Experiment gives CsSH (Pm-3m) a formation enthalpy of -263 kJ/mol, or -0.909 eV/atom (298 K). r²SCAN+rVV10 predicts that tetragonal cesium hydrosulfide (CsSH) [I4/m, no. 87] has a ΔEf of -1.0 eV/atom. HSE06+D3 predicts that ZrGeO3 [R-3] has a ΔEf of -2.4 eV/atom. HSE06 predicts that tetragonal Mg2Zn3SeS4 [I-4m2, no. 119] has a ΔEf of -1.2 eV/atom. r2SCAN predicts that Suzuki-type Na6MnCl8 has a ΔEf of -2.0 eV/atom. r²SCAN+rVV10 gives tetragonal In3AlP4 [I-42m, no. 121] a ΔEf of -0.4 eV/atom. r²SCAN+rVV10 predicts that In2Te2S [Cc] has a ΔEf of -0.5 eV/atom. r2SCAN gives orthorhombic Sc3SnSb2 [Cmcm, no. 63] a ΔEf of -1.0 eV/atom. r2SCAN predicts that monoclinic CaLaMgTaO6 [Pc, no. 7] has a ΔEf of -3.4 eV/atom. r²SCAN+rVV10 predicts that KTlGeSe3 [C2/m] has a ΔEf of -0.7 eV/atom. r²SCAN+rVV10 gives orthorhombic BiCuPtS3 [P212121, no. 19] a ΔEf of -0.5 eV/atom. HSEsol gives tetragonal AgMg2AlTe4 [I-42m, no. 121] a ΔEf of -0.7 eV/atom. PBEsol predicts that ScCoSi [Pnma] has a ΔEf of -0.9 eV/atom. r2SCAN predicts that hexagonal Sc2Co2Ni15 [P63/mmc, no. 194] has a ΔEf of -0.1 eV/atom. r²SCANh predicts that rhombohedral NaLuO2 [R-3m, no. 166] has a ΔEf of -3.1 eV/atom. r²SCAN+rVV10 predicts that cubic GaTa4Te4Se4 [F-43m, no. 216] has a ΔEf of -0.7 eV/atom. r2SCAN gives monoclinic SiPN3 [P21, no. 4] a ΔEf of -0.8 eV/atom. r2SCAN predicts that tetragonal SrRu2Zn2B [P4/mmm, no. 123] has a ΔEf of -0.2 eV/atom. PBEsol predicts that tetragonal ThAsSe [P4/nmm, no. 129] has a ΔEf of -1.5 eV/atom. r2SCAN predicts that monoclinic Sc2OSe2 [P21/c, no. 14] has a ΔEf of -2.5 eV/atom. HSE06+D3 gives triclinic potassium fluorochromate (KCrO3F) [P1, no. 1] a ΔEf of -1.9 eV/atom. r²SCAN+rVV10 predicts that chalcopyrite ZnSiSb2 has a ΔEf of 0.0 eV/atom. r2SCAN gives rhombohedral NdAgO2 [R-3m, no. 166] a ΔEf of -2.3 eV/atom. r2SCAN gives LiMn3O6 [C2/m] a ΔEf of -2.1 eV/atom. r²SCAN+rVV10 gives monoclinic Sn2SiSe6 [C2/c, no. 15] a ΔEf of -0.4 eV/atom.